{"compound": "InBAsP(100) slab", "space_group": "Pmn2_1", "system": "3.7 Å thick film", "method": "DFT (PBEsol)", "calculated energy band gap [eV]": 1.3}
{"compound": "TiTaRu2", "space_group": "P4/mmm", "system": "neutral Ta_Ru, supercell size: 32 atoms", "method": "DFT (PBEsol)", "average outward displacement of the defect's nearest neighbors [Å]": 0.018, "maximum displacement of a host atom from its unrelaxed position [Å]": 0.046}
{"compound": "ZrNb3C4", "space_group": "R-3m", "system": "neutral V_Nb (site 1 of 2), supercell size: 32 atoms", "method": "r2SCAN meta-GGA", "density of electronic states g(E) within roughly 0.4 eV on either side of the Fermi level [states/eV per atom]": 0.283}
{"compound": "NaCl-type strontium sulfide", "system": "N_S, 1 of 27 replaced", "method": "DFT-LDA", "M_tot per cell [μ_B]": 1, "max. atomic spin moment m_s [μ_B]": 0.750}
{"compound": "ScVSiGe(010) slab", "space_group": "Pmc2_1", "system": "5.1 Å thick film", "method": "DFT (PBEsol)", "density of electronic states g(E) within roughly 0.2 eV on either side of the Fermi level [states/eV per atom]": 1.204}
{"compound": "ZrTiSi2", "space_group": "Pmn21", "method": "DFT (PBEsol)", "density of electronic states g(E) within roughly 0.4 eV on either side of the Fermi level [states/eV per atom]": 0.365}
{"compound": "Hf4SeS7", "system": "free-standing 2D crystal", "method": "TPSS", "remark": "doubtful: it includes the strain energy of another functional's geometry", "E_mix (reference: HfSe2 and HfS2 sheets of the same type) [meV/atom]": 0.164}
{"compound": "Au3CuSn4", "space_group": "C2/m", "system": "(100) surface, 5.4 Å film", "method": "DFT (PBEsol)", "average nearest-neighbor distance [Å]": 2.654, "film thickness measured between the outermost atomic centers [Å]": 5.071, "min. internuclear distance [Å]": 2.537}
{"compound": "YBaCuFeO5", "space_group": "P4mm", "system": "N_O (5-fold site), x_N = 5%", "method": "DFT (PBEsol)", "M_tot per cell [μ_B]": 16.67, "max. atomic spin moment m_s [μ_B]": 3.134}
{"compound": "InGaSbAs", "space_group": "R3m", "method": "PBE+D3(BJ)", "remark": "doubtful: it includes the strain energy of another functional's geometry", "E_form [eV atom⁻¹]": -0.1}
{"compound": "BaSrO2", "space_group": "P4/mmm", "system": "(110) surface, 10.9 Å film", "method": "PBE+D4", "calculated energy band gap [eV]": 1.9}
{"compound": "HfMoN2", "space_group": "P-6m2", "method": "PET-OMat-S (machine-learned potential)", "B_0 [GPa]": 298}
{"compound": "TaMo3N4(10-10) slab", "space_group": "P-3m1", "system": "4.9 Å thick film", "method": "DFT (PBEsol)", "average nearest-neighbor distance [Å]": 2.064, "film thickness measured between the outermost atomic centers [Å]": 3.762, "min. internuclear distance [Å]": 2.014}
{"compound": "Cu2TeSe(11-20) slab", "space_group": "P-6m2", "system": "8.1 Å thick film", "method": "DFT (PBEsol)", "density of electronic states g(E) within roughly 0.2 eV on either side of the Fermi level [states/eV per atom]": 0.731}
{"compound": "Al5P4As", "space_group": "I-4m2", "system": "Sb substituting for P (site 1 of 2), 1 in 12", "method": "PBE0", "calculated maximum gap around the Fermi energy [eV]": 2.752, "calculated E_gap (HOMO-LUMO) [eV]": 2.752}
{"compound": "ScBi2AlO6", "space_group": "R3", "system": "Sn_Bi (site 1 of 2), 1 of 6 replaced", "method": "HSE06 hybrid DFT", "remark": "doubtful", "calculated maximum gap around the Fermi energy [eV]": 1.179, "M_tot per cell [μ_B]": 1}